SrMnCl4 (space group P2/m), same cell size and shape as CaMnCl4; DFT-HSE06; magnetization M: 0.83 μB/atom
LuPt2Ni (space group P4/mmm); mTASK; magnetization M: 0.13 μB/atom
WTiCo8Al2 (space group P3m1); DFT-PBEsol; magnetization M: 0.26 μB/atom
Ni2AuZn (space group P4/mmm), at 2.5 GPa; DFT-HSE06 (remark: doubtful: the cell isn't fully relaxed); magnetization M: 0.21 μB/atom
YReCo4 (space group F-43m); r2SCAN+rVV10; magnetization M: 1.36 μB/atom
Fe9O10 (space group P-1); vdW-DF-C09 (remark: not the ground state); magnetization M: 1.99 μB/atom
KNiCl3 (space group Pm-3m), on the lattice of KHgCl3; HSE03; magnetization M: 0.40 μB/atom
RhCo3Ni2Pt6 (space group I4/mmm); DFT-PBEsol; magnetization M: 0.75 μB/atom
Pb2NiF6 (space group P-3m1), on the lattice of Ba2NiF6; DFT-HSE06; magnetization M: 0.22 μB/atom
Ag4CoAl5 (space group P4/mmm); DFT-PBEsol; magnetization M: 0.06 μB/atom
C6H8Cl6Cu2N4 (space group P-1), under biaxial strain of -2.4% in the (001) plane; DFT (LDA) (remark: not the ground state); magnetization M: 0.01 μB/atom
U2Cu2In (space group P4/mbm); DFT-PBEsol (remark: not the ground state); magnetization M: 1.11 μB/atom